DFT results

Ge3O4 (P21/c, No. 14), uniaxial strain ε = +1.5% along [001] / r²SCAN+rVV10 / volume: 12.8 Å³/atom
Ca3Cu2 (Immm, No. 71) / HSE06 / volume: 28.4 Å³/atom
ZrSn2Te6 (C2/m, No. 12) / r²SCAN+D3(BJ) (remark: doubtful: it relaxed to a cell whose proportions differ from the given one's by over 8%) / volume: 32.3 Å³/atom
HfGa2Al (I4/mmm, No. 139) / r²SCAN+SOC / volume: 16.7 Å³/atom